formula	system	method	remark	result
bare Mo(110)	ordered monolayer of the alcohol C18H38O (R-OH → RO* + ½ H2, R = octadecyl), 4.77 molecules per nm², 1 per cell	BEEF-vdW on rev-vdW-DF2 geometries	this kind of calculation missed its lab check; such changes were mostly too negative	work-function modification Δϕ due to the coating -2.01 eV
unmodified tungsten (110)	ordered monolayer of the phosphonic acid C8H19O3P (R-PO(OH)2 → RPO3H* + ½ H2, R = octyl), coverage 3.54 molecules nm⁻², 1 per surface cell	rev-vdW-DF2	this kind of calculation missed its lab check; such changes were mostly too negative	work-function modification Δϕ due to the coating -2.16 eV
α-Al₂O₃(0001) (hydroxylated, 15.3 μ-OH/nm²)	ordered monolayer of the silanetriol C2H8O3Si (O-H* + R-Si(OH)3 → O-Si(OH)2R* + H2O, R = ethyl), coverage 5.11 molecules nm⁻², 1 per surface cell	r²SCAN+rVV10 on rev-vdW-DF2 geometries	this kind of calculation missed its lab check; such changes were mostly too negative; the silanes aren't cross-linked	coating-induced work function change Δφ from the vacuum level shift under flat-band conditions 1.06 eV
unmodified ruthenium (0001)	ordered monolayer of the carboxylic acid C13H26O2 (R-COOH → RCOO* + ½ H2, R = dodecyl), coverage 5.29 molecules nm⁻², 1 per surface cell	optB88-vdW on rev-vdW-DF2 geometries	this kind of calculation missed its lab check; such changes were mostly too negative; noisy by about 0.05 eV	work-function modification Δϕ due to the coating -1.84 eV
unmodified cobalt (0001)	ordered monolayer of the thiol C8H18S (R-SH → RS* + ½ H2, R = octyl), coverage 3.81 molecules nm⁻², 1 per surface cell	rev-vdW-DF2	this kind of calculation missed its lab check; such changes were mostly too negative	work-function modification Δϕ due to the coating -1.91 eV
clean monoclinic HfO₂(001)	ordered monolayer of the phosphonic acid C6H7O3P (R-PO(OH)2 → RPO3H* + H*, R = phenyl, H* on a surface anion), coverage 2.53 molecules nm⁻², 2 per surface cell	r²SCAN+rVV10 on rev-vdW-DF2 geometries	this kind of calculation missed its lab check; such changes were mostly too negative; protons moved, so the layer isn't quite the equation's product; includes a rearrangement of the surface	coating-induced work function change Δφ from the vacuum level shift under flat-band conditions -2.33 eV
unmodified tantalum (110)	ordered monolayer of the carboxylic acid C5H10O2 (R-COOH → RCOO* + ½ H2, R = butyl), coverage 5.21 molecules nm⁻², 2 per surface cell	r²SCAN+rVV10 on rev-vdW-DF2 geometries	this kind of calculation missed its lab check; such changes were mostly too negative; a carboxylate has bent over, and binds through its carbon too	work-function modification Δϕ due to the coating -2.46 eV
bare (101) surface of anatase TiO₂	ordered monolayer of the carboxylic acid C5H10O2 (R-COOH → RCOO* + H*, R = butyl, H* on a surface anion), coverage 2.58 molecules nm⁻², 1 per surface cell	r²SCAN+rVV10 on rev-vdW-DF2 geometries	this kind of calculation missed its lab check; such changes were mostly too negative	coating-induced work function change Δφ from the vacuum level shift under flat-band conditions -1.30 eV
bare Cu(111)	ordered monolayer of the phosphonic acid C4H11O3P (R-PO(OH)2 → RPO3H* + ½ H2, R = butyl), 3.64 molecules per nm², 1 per cell	rev-vdW-DF2	this kind of calculation missed its lab check; such changes were mostly too negative	work-function modification Δϕ due to the coating -1.02 eV
clean monoclinic ZrO₂(-111)	ordered monolayer of the sulfonic acid C8H18O3S (R-SO3H → RSO3* + H*, R = octyl, H* on a surface anion), coverage 2.25 molecules nm⁻², 1 per surface cell	r²SCAN+rVV10 on rev-vdW-DF2 geometries	this kind of calculation missed its lab check; such changes were mostly too negative	coating-induced work function change Δφ from the vacuum level shift under flat-band conditions -1.09 eV
pristine (111) face of Cu₂O	ordered monolayer of the carboxylic acid C7H5F9O2 (R-COOH → RCOO* + H*, R = 1H,1H,2H,2H-perfluorohexyl, H* on a surface anion), coverage 1.61 molecules nm⁻², 1 per surface cell	BEEF-vdW on rev-vdW-DF2 geometries	this kind of calculation missed its lab check; such changes were mostly too negative; a non-stoichiometric surface may be more stable; includes a rearrangement of the surface	coating-induced work function change Δφ from the vacuum level shift under flat-band conditions -0.51 eV
pristine (100) face of TiN	ordered monolayer of the phosphonic acid C8H19O3P (R-PO(OH)2 → RPO3* + H2, R = octyl), coverage 4.48 molecules nm⁻², 2 per surface cell	rev-vdW-DF2	this kind of calculation missed its lab check; such changes were mostly too negative	work-function modification Δϕ due to the coating 1.80 eV
α-quartz SiO2(0001) with 9.7 geminal silanols per nm²	ordered monolayer of the silanetriol C8H20O3Si (O-H* + R-Si(OH)3 → O-Si(OH)2R* + H2O, R = octyl), 3.25 molecules per nm², 2 per cell	optB88-vdW on rev-vdW-DF2 geometries	this kind of calculation missed its lab check; such changes were mostly too negative; the silanes aren't cross-linked	coating-induced work function change Δφ from the vacuum level shift under flat-band conditions -0.40 eV
unmodified gold (111)	ordered monolayer of the phosphonic acid C8H19O3P (R-PO(OH)2 → RPO3H* + ½ H2, R = octyl), coverage 3.43 molecules nm⁻², 1 per surface cell	r²SCAN+rVV10 on rev-vdW-DF2 geometries	this kind of calculation missed its lab check; such changes were mostly too negative; without the herringbone reconstruction	work-function modification Δϕ due to the coating -0.70 eV
clean monoclinic WO₃(001)	ordered monolayer of the carboxylic acid C12H24O3 (R-COOH → RCOO* + H*, R = 11-hydroxyundecyl, H* on a surface anion), coverage 1.84 molecules nm⁻², 1 per surface cell	BEEF-vdW on rev-vdW-DF2 geometries	this kind of calculation missed its lab check; such changes were mostly too negative; protons moved, so the layer isn't quite the equation's product	coating-induced work function change Δφ from the vacuum level shift under flat-band conditions -1.25 eV